Computed values

| compound | space group | theory | remark | ΔH_f [eV/atom] |
|---|---|---|---|---|
| InAlS2 | Cm | DFT (LDA) | - | -0.91 |
| Ca4Pt | Pm-3m | vdW-DF3-opt2 | - | -0.44 |
| TaNO | I41md | DFT-HSE06 | doubtful: it includes the strain energy of another functional's geometry | -1.97 |
| MgGeN2 | Cm, #8 | RPA@r2SCAN | - | -0.62 |